Simulation summary

Within r²SCAN, a N interstitial defect in NbAl$_{3}$ (I4/mmm) (most favorable position, N surrounded by 5 Al and 1 Nb atoms) is found to have a lowest of the three local vibrational mode energies of N (host atoms fixed) of 59 meV, an intermediate ħω of the three localized N modes in a rigid host lattice of 61 meV and a highest vibrational mode energy ħω of N (host atoms fixed) of 61 meV.